Crystal & Theory & Remark & 0 K bond dissociation energy [eV] \\
\hline
SiH$_3$(OH)(g) dissociating to SiH$_3$(g) and OH(g) & PBE0-D3(BJ)//ωB97X-D3(BJ) & not checked against measurements & 5.01 \\
gas-phase dissociation NiMe2 → NiMe + CH3 & B2GP-PLYP-D3(BJ)//ωB97X-D3(BJ) & not checked against measurements; a ground state's spin is unsure; spin-contaminated & 2.12 \\